Calculated properties

- Lu₂O₇Ti₂ in No. 12, temp. 600 K: r2SCAN single-grain lattice thermal conductivity κl (a axis, 100 nm grain) 2.7 W m-1 K-1, κL along b in a single 100 nm grain 2.1 W m-1 K-1, intragranular κ_lat along the c axis (grain size 100 nm) 2.2 W m-1 K-1
- MnO₆Ti₂Zn in No. 146, temp. 600 K: r2SCAN+U single-grain lattice thermal conductivity κl (a axis, 100 nm grain) 2.9 W m-1 K-1, κL along b in a single 100 nm grain 2.9 W m-1 K-1, intragranular κ_lat along the c axis (grain size 100 nm) 2.2 W m-1 K-1
- Mg₂O₈Sn₃ in No. 186, temp. 600 K: r2SCAN single-grain lattice thermal conductivity κl (a axis, 100 nm grain) 4.8 W m-1 K-1, κL along b in a single 100 nm grain 4.8 W m-1 K-1, intragranular κ_lat along the c axis (grain size 100 nm) 2.2 W m-1 K-1
- ErO₄V in No. 141, temp. 600 K: r2SCAN single-grain lattice thermal conductivity κl (a axis, 100 nm grain) 2.9 W m-1 K-1, κL along b in a single 100 nm grain 2.9 W m-1 K-1, intragranular κ_lat along the c axis (grain size 100 nm) 3.9 W m-1 K-1
- Cd₂P₄SiSn in No. 82, temp. 600 K: r2SCAN single-grain lattice thermal conductivity κl (a axis, 100 nm grain) 2.3 W m-1 K-1, κL along b in a single 100 nm grain 2.3 W m-1 K-1, intragranular κ_lat along the c axis (grain size 100 nm) 2.0 W m-1 K-1
- SrGa2S4 in Fddd, at 300 K: r2SCAN single-grain lattice thermal conductivity κl (a axis, 100 nm grain) 2.2 W m-1 K-1, κL along b in a single 100 nm grain 2.0 W m-1 K-1, intragranular κ_lat along the c axis (grain size 100 nm) 1.1 W m-1 K-1
- Ga₂NiSe₄ in No. 164, temp. 600 K: r2SCAN+rVV10 single-grain lattice thermal conductivity κl (a axis, 100 nm grain) 4.9 W m-1 K-1, κL along b in a single 100 nm grain 4.9 W m-1 K-1, intragranular κ_lat along the c axis (grain size 100 nm) 0.44 W m-1 K-1
- AlClO in No. 59, temp. 600 K: r2SCAN+rVV10 single-grain lattice thermal conductivity κl (a axis, 100 nm grain) 9.0 W m-1 K-1, κL along b in a single 100 nm grain 8.3 W m-1 K-1, intragranular κ_lat along the c axis (grain size 100 nm) 0.87 W m-1 K-1
- CuFO₂ in No. 20, temp. 600 K: r2SCAN+rVV10 single-grain lattice thermal conductivity κl (a axis, 100 nm grain) 6.5 W m-1 K-1, κL along b in a single 100 nm grain 1.2 W m-1 K-1, intragranular κ_lat along the c axis (grain size 100 nm) 3.5 W m-1 K-1
- BaHo₂O₄ in No. 62, temp. 300 K: r2SCAN single-grain lattice thermal conductivity κl (a axis, 100 nm grain) 2.9 W m-1 K-1, κL along b in a single 100 nm grain 7.1 W m-1 K-1, intragranular κ_lat along the c axis (grain size 100 nm) 2.5 W m-1 K-1
- Ba2Zr3S8 in C2/m, at 600 K: r2SCAN+rVV10 single-grain lattice thermal conductivity κl (a axis, 100 nm grain) 0.90 W m-1 K-1, κL along b in a single 100 nm grain 1.0 W m-1 K-1, intragranular κ_lat along the c axis (grain size 100 nm) 1.3 W m-1 K-1
- Co₂GaNb₂Sb in No. 122, temp. 600 K: r2SCAN single-grain lattice thermal conductivity κl (a axis, 100 nm grain) 6.9 W m-1 K-1, κL along b in a single 100 nm grain 6.9 W m-1 K-1, intragranular κ_lat along the c axis (grain size 100 nm) 6.3 W m-1 K-1
- Ag2CdGeS4 in Pmn21, at 300 K: r2SCAN single-grain lattice thermal conductivity κl (a axis, 100 nm grain) 0.65 W m-1 K-1, κL along b in a single 100 nm grain 0.44 W m-1 K-1, intragranular κ_lat along the c axis (grain size 100 nm) 0.56 W m-1 K-1
- As₂CaMg₂ in No. 164, temp. 600 K: r2SCAN single-grain lattice thermal conductivity κl (a axis, 100 nm grain) 2.8 W m-1 K-1, κL along b in a single 100 nm grain 2.8 W m-1 K-1, intragranular κ_lat along the c axis (grain size 100 nm) 2.2 W m-1 K-1
- K₂O₁₂P₄Sr in No. 82, temp. 300 K: r2SCAN single-grain lattice thermal conductivity κl (a axis, 100 nm grain) 0.92 W m-1 K-1, κL along b in a single 100 nm grain 0.92 W m-1 K-1, intragranular κ_lat along the c axis (grain size 100 nm) 0.71 W m-1 K-1
- Sn5O6 in P21/c, at 300 K: r2SCAN+rVV10 single-grain lattice thermal conductivity κl (a axis, 100 nm grain) 0.77 W m-1 K-1, κL along b in a single 100 nm grain 3.2 W m-1 K-1, intragranular κ_lat along the c axis (grain size 100 nm) 4.2 W m-1 K-1
- ZnBeTe2 in P-4m2, at 600 K: r2SCAN+rVV10 single-grain lattice thermal conductivity κl (a axis, 100 nm grain) 5.9 W m-1 K-1, κL along b in a single 100 nm grain 5.9 W m-1 K-1, intragranular κ_lat along the c axis (grain size 100 nm) 4.4 W m-1 K-1
- wurtzite CoO in P63mc, at 300 K: r2SCAN+U single-grain lattice thermal conductivity κl (a axis, 100 nm grain) 25 W m-1 K-1, κL along b in a single 100 nm grain 25 W m-1 K-1, intragranular κ_lat along the c axis (grain size 100 nm) 29 W m-1 K-1
- AlCa₃P₃ in No. 62, temp. 300 K: r2SCAN single-grain lattice thermal conductivity κl (a axis, 100 nm grain) 1.6 W m-1 K-1, κL along b in a single 100 nm grain 4.1 W m-1 K-1, intragranular κ_lat along the c axis (grain size 100 nm) 1.8 W m-1 K-1
- CoI₁₂Tb₇ in No. 148, temp. 300 K: r2SCAN+rVV10 single-grain lattice thermal conductivity κl (a axis, 100 nm grain) 0.49 W m-1 K-1, κL along b in a single 100 nm grain 0.49 W m-1 K-1, intragranular κ_lat along the c axis (grain size 100 nm) 0.54 W m-1 K-1
- Ca₂N₂Sr in No. 164, temp. 300 K: r2SCAN single-grain lattice thermal conductivity κl (a axis, 100 nm grain) 2.9 W m-1 K-1, κL along b in a single 100 nm grain 2.9 W m-1 K-1, intragranular κ_lat along the c axis (grain size 100 nm) 2.7 W m-1 K-1
- Ba3CaSn2 in Ibam, at 600 K: r2SCAN single-grain lattice thermal conductivity κl (a axis, 100 nm grain) 0.37 W m-1 K-1, κL along b in a single 100 nm grain 0.42 W m-1 K-1, intragranular κ_lat along the c axis (grain size 100 nm) 0.52 W m-1 K-1
- O₆RhY₃ in No. 148, temp. 600 K: r2SCAN single-grain lattice thermal conductivity κl (a axis, 100 nm grain) 4.5 W m-1 K-1, κL along b in a single 100 nm grain 4.5 W m-1 K-1, intragranular κ_lat along the c axis (grain size 100 nm) 3.0 W m-1 K-1
- AlIn₂S₆Y in No. 15, temp. 300 K: r2SCAN+rVV10 single-grain lattice thermal conductivity κl (a axis, 100 nm grain) 1.1 W m-1 K-1, κL along b in a single 100 nm grain 0.95 W m-1 K-1, intragranular κ_lat along the c axis (grain size 100 nm) 1.3 W m-1 K-1
- Sr3CaSn4O12 in Pm, at 600 K: r2SCAN single-grain lattice thermal conductivity κl (a axis, 100 nm grain) 2.2 W m-1 K-1, κL along b in a single 100 nm grain 2.1 W m-1 K-1, intragranular κ_lat along the c axis (grain size 100 nm) 2.1 W m-1 K-1
- Ba₆F₃₄Mg₁₁ in No. 2, temp. 300 K: r2SCAN single-grain lattice thermal conductivity κl (a axis, 100 nm grain) 1.6 W m-1 K-1, κL along b in a single 100 nm grain 1.5 W m-1 K-1, intragranular κ_lat along the c axis (grain size 100 nm) 1.5 W m-1 K-1
- Sr2YTaO6 in P21/c, at 300 K: r2SCAN single-grain lattice thermal conductivity κl (a axis, 100 nm grain) 2.4 W m-1 K-1, κL along b in a single 100 nm grain 2.3 W m-1 K-1, intragranular κ_lat along the c axis (grain size 100 nm) 2.5 W m-1 K-1
- Al₄MnSe₈Zn in No. 5, temp. 600 K: r2SCAN single-grain lattice thermal conductivity κl (a axis, 100 nm grain) 2.0 W m-1 K-1, κL along b in a single 100 nm grain 2.4 W m-1 K-1, intragranular κ_lat along the c axis (grain size 100 nm) 1.9 W m-1 K-1
- F₅O₂V₃ in No. 71, temp. 600 K: r2SCAN+U single-grain lattice thermal conductivity κl (a axis, 100 nm grain) 4.3 W m-1 K-1, κL along b in a single 100 nm grain 3.7 W m-1 K-1, intragranular κ_lat along the c axis (grain size 100 nm) 1.6 W m-1 K-1
- Ac₃IO₄ in No. 123, temp. 300 K: r2SCAN single-grain lattice thermal conductivity κl (a axis, 100 nm grain) 4.3 W m-1 K-1, κL along b in a single 100 nm grain 4.3 W m-1 K-1, intragranular κ_lat along the c axis (grain size 100 nm) 0.51 W m-1 K-1
- F₅FeMg in No. 14, temp. 300 K: r2SCAN+U single-grain lattice thermal conductivity κl (a axis, 100 nm grain) 2.1 W m-1 K-1, κL along b in a single 100 nm grain 2.4 W m-1 K-1, intragranular κ_lat along the c axis (grain size 100 nm) 1.9 W m-1 K-1
- Sr2ScGaS5 in Cmc21, at 300 K: r2SCAN single-grain lattice thermal conductivity κl (a axis, 100 nm grain) 3.6 W m-1 K-1, κL along b in a single 100 nm grain 0.91 W m-1 K-1, intragranular κ_lat along the c axis (grain size 100 nm) 1.2 W m-1 K-1